With PBEsol on rescaled r2SCAN geometries, we obtain for Cl bound to a monovacancy in Mo (molybdenum) (No. 229) (exposed to Cl2 gas at 1 bar, equilibrium vacancy population, compound formation suppressed) (remark: not checked against measurements) a base-10 logarithm of the solid solubility of chlorine at 100 °C in atoms per matrix atom of -39.5, a base-10 logarithm of the solid solubility of chlorine at 400 °C in atoms per matrix atom of -23.4 and a base-10 logarithm of the solid solubility of chlorine at 800 °C in atoms per matrix atom of -15.9.